First-principles data

Ge, C–As complex (C_Ge–As_Ge), at the measured lattice, charge -1, C3v symmetry / DFT-r2SCAN (remark: the cell may be too small; may depend on the cell's size and k-points) / mean separation of the defect's carbon atom from 3 neighbouring germanium atoms: 1.959 Å / net μ_spin: 0 μB